Simulation summary

Q: What does r2SCAN+rVV10 give for a Ru atom (in a molecule with no bond to the surface; bonded to 10 C) of intact adsorbed Ru(EtCp)2 on a-HfO2 with OH coverage of 6.7 nm⁻² (areal coverage of 0.84 per square nanometer) (remark: one small patch, and a learned potential made the glass)?
A: The minimum Ru–C bond length is 2.17 Å, the largest bonded Ru–C distance is 2.20 Å and the height h above the top non-H atom of the adsorbate-free slab is 1.0 Å.